First-principles data

| crystal | system | theory | remark | result |
|---|---|---|---|---|
| free-standing HfO<sub>2</sub> slab (parent phase: monoclinic P21/c, orientation: (011), cation layers: 5) | before adsorption | r²SCAN+rVV10 | not checked against measurements | mean bond length of O bound to 2 cations (at the face with the lower vacuum level) 1.97 Å; mean Bader charge of O bound to 2 cations (at the face with the lower vacuum level) -1.22 e; mean bond length of O bound to 3 cations (at the face with the lower vacuum level) 2.12 Å; mean Bader charge of O bound to 3 cations (at the face with the lower vacuum level) -1.32 e |
| free-standing Hf<sub>0.5</sub>Zr<sub>0.5</sub>O<sub>2</sub> slab (parent phase: monoclinic P21/c, orientation: (001), cation layers: 5) | alternately stacked hafnium and zirconium planes, uncoated | r²SCAN+rVV10 | not checked against measurements | mean bond length of O bound to 2 cations (at the face with the higher vacuum level) 2.03 Å; mean Bader charge of O bound to 2 cations (at the face with the higher vacuum level) -1.28 e; mean bond length of O bound to 3 cations (at the face with the higher vacuum level) 2.06 Å; mean Bader charge of O bound to 3 cations (at the face with the higher vacuum level) -1.28 e; mean bond length of O bound to 4 cations (at the face with the higher vacuum level) 2.24 Å; mean Bader charge of O bound to 4 cations (at the face with the higher vacuum level) -1.37 e |
| a free-standing (110) film of 5 cation layers cut from monoclinic (P21/c) ZrO2 | bare | r²SCAN+rVV10 | not checked against measurements | mean bond length of O bound to 2 cations (at the face with the higher vacuum level) 2.02 Å; mean Bader charge of O bound to 2 cations (at the face with the higher vacuum level) -1.26 e; mean bond length of O bound to 3 cations (at the face with the higher vacuum level) 2.18 Å; mean Bader charge of O bound to 3 cations (at the face with the higher vacuum level) -1.34 e |
| unsupported 5-cation-layer slab model of the brookite TiO<sub>2</sub> (210) surface | indices in the a, b, c = 9.2, 5.4, 5.1 Å setting, adsorbate-free | r²SCAN+rVV10 | not checked against measurements | mean bond length of O bound to 2 cations (at the surface) 1.83 Å; mean Bader charge of O bound to 2 cations (at the surface) -1.03 e; mean bond length of O bound to 3 cations (at the surface) 1.95 Å; mean Bader charge of O bound to 3 cations (at the surface) -1.19 e |